First-principles data

We ran r2SCAN on cubic barium cerium iron oxide (Ba2CeFeO6) (space group Fm-3m) and found that its avg. spin mag. moment per Fe (own + induced) is 3.98 μB. When tetragonal magnesium indium vanadium oxide (MgInVO4) (space group P4_122) is calculated with r²SCAN+U, the avg. spin mag. moment per V (own + induced) is 2 μB. We ran r²SCAN+U on orthorhombic cobalt iron fluoride (Co2FeF8) (space group Fmm2) and found that its avg. spin mag. moment per Fe (own + induced) is 5 μB. When monoclinic lithium nickel ruthenium oxide (Li3Ni2RuO6) (space group C2/m) is calculated with r2SCAN, the avg. spin mag. moment per Ni (own + induced) is 1.85 μB and the avg. spin mag. moment per Ru (own + induced) is 2.69 μB. We ran r2SCAN on cubic intermetallic MoMn4Al (space group F-43m) and found that its avg. spin mag. moment per Mn (own + induced) is 2.17 μB. We ran r²SCAN+U on Ba3Eu2Si2N6 (space group C2/c) and found that its avg. spin mag. moment per Eu (own + induced) is 6.98 μB. When tetragonal strontium iron titanium oxide (Sr3FeTiO7) (space group I4mm) is calculated with r2SCAN, the avg. spin mag. moment per Fe (own + induced) is 3.83 μB. We ran r²SCAN+U on orthorhombic BiCr2SbO8 (space group Cmmm) and found that its avg. spin mag. moment per Cr (own + induced) is 3 μB. When monoclinic BaCaVO(PO4)2 (space group P2_1/c) is calculated with r²SCAN+U, the avg. spin mag. moment per V (own + induced) is 1 μB. We ran r²SCAN+U on MgNiPdO4 (space group Imma) and found that its avg. spin mag. moment per Ni (own + induced) is 2 μB. We ran r2SCAN on orthorhombic intermetallic ScCoIn2 (space group Cmcm) and found that its avg. spin mag. moment per Co (own + induced) is 0.88 μB. We ran r²SCAN+U+rVV10 on tetragonal VF4 (vanadium(IV) fluoride) (space group I4/mmm) and found that its avg. spin mag. moment per V (own + induced) is 1 μB.